Calculations on the (100) Y₈ZnAl₂ surface (space group C2/m) (8.8 Å thick) with DFT (r2SCAN) yield a work function of 3.23 eV.
Calculations on the (001) CoSn₄ surface (space group I4₁/acd) (5.8 Å thick) with hybrid DFT (HSE06) yield a work function of 4.20 eV.
With DFT (LDA), we obtain for the (100) ZrCoGe surface (space group P4/nmm) (13.3 Å thick) a work function of 4.06 eV.
Calculations on the (110) surface of LaYAg2 (space group P4/mmm) (7.7 Å film) with DFT-PBEsol yield a work function of 3.18 eV.